DFT results

tetragonal Y<sub>2</sub>Au<sub>2</sub>Pb (P4<sub>2</sub>/mnm), (100) surface plane, film thickness 15.9 Å by HSE (remark: doubtful: it includes the strain energy of another functional's geometry) → surface formation energy 1.19 J/m²
rhombohedral ordered PbS<sub>0.5</sub>Se<sub>0.25</sub>Te<sub>0.25</sub> (R-3m), (10-10) surface plane, film thickness 5.0 Å by r²SCAN → surface formation energy 0.29 J/m²
BaMg2P2O8 (P-3), (10-11) surface, 4.0 Å film by r²SCAN+D3(BJ)-ATM (remark: doubtful: it includes the strain energy of another functional's geometry) → surface formation energy 0.61 J/m²
Pd6Ge2As (P-62m), (10-10) surface, 11.9 Å film by rev-vdW-DF2 (remark: doubtful: it includes the strain energy of another functional's geometry) → surface formation energy 1.48 J/m²
monoclinic Mg<sub>2</sub>Pd<sub>3</sub>Zn<sub>4</sub> (C2/m), (010) surface plane, film thickness 3.9 Å by GGA-PBEsol → surface formation energy 1.18 J/m²
monoclinic AgPbAsS<sub>3</sub> (P2<sub>1</sub>/c), (001) surface plane, film thickness 3.6 Å by HISS+SOC (remark: doubtful: it includes the strain energy of another functional's geometry) → surface formation energy 0.17 J/m²
tetragonal SrHF (P4/nmm), (100) surface plane, film thickness 14.3 Å by r²SCAN → surface formation energy 0.58 J/m²
CrCo<sub>2</sub>Ge Heusler alloy, (110) surface plane, film thickness 4.0 Å by LDA+SOC (remark: doubtful: it includes the strain energy of another functional's geometry) → surface formation energy 2.22 J/m²
tetragonal CaPtSiGe<sub>2</sub> (I4mm), (100) surface plane, film thickness 13.1 Å by DFT-LDA (remark: doubtful: it includes the strain energy of another functional's geometry) → surface formation energy 1.03 J/m²
orthorhombic WRhPt (Imm2), (010) surface plane, film thickness 9.7 Å by PET-OMat-S (machine-learned potential) → surface formation energy 2.95 J/m²
rhombohedral Ru (R-3m), (0001) surface plane, film thickness 17.1 Å by OFR2 → surface formation energy 2.74 J/m²
orthorhombic TiMo (Pmmn), (010) surface plane, film thickness 4.7 Å by r²SCAN → surface formation energy 2.60 J/m²
monoclinic ordered Mg<sub>0.4</sub>Cd<sub>0.6</sub>Te (C2), (100) surface plane, film thickness 5.1 Å by PET-OMAD-S (machine-learned potential) → surface formation energy 0.44 J/m²
monoclinic RbHS (P2<sub>1</sub>/m), (010) surface plane, film thickness 5.0 Å by r²SCAN → surface formation energy 0.21 J/m²
orthorhombic Fe<sub>5</sub>PtPdNi<sub>3</sub> (Amm2), (010) surface plane, film thickness 5.4 Å by BLYP (remark: doubtful: it includes the strain energy of another functional's geometry) → surface formation energy 1.70 J/m²
orthorhombic Hf<sub>3</sub>NiGe<sub>2</sub> (Pnma), (100) surface plane, film thickness 15.9 Å by HSEsol (remark: doubtful: it includes the strain energy of another functional's geometry) → surface formation energy 2.09 J/m²